1. interstitial C near the interfaces of SiO2 on 4H-SiC(0001) and (000-1), 2.2 Å into the amorphous SiO2 from interface 2, the C face, (000-1), of 4H-SiC against SiO2, bonded to 2 O + 1 Si at charge +2, bonded to 1 O + 2 Si at charge -2: hybrid DFT (HSE06) (remark: one site in one model; includes a wider rearrangement of the stack; this method missed its lab check; includes rebonding) optical transition level for charge -1 → 0 above EV of 4H-SiC 1.19 eV, ionic relaxation energy in charge state 0 after a vertical transition from charge state -1 1.85 eV, configuration coordinate displacement ΔQ for the 0/-1 transition 8.7 amu^½ Å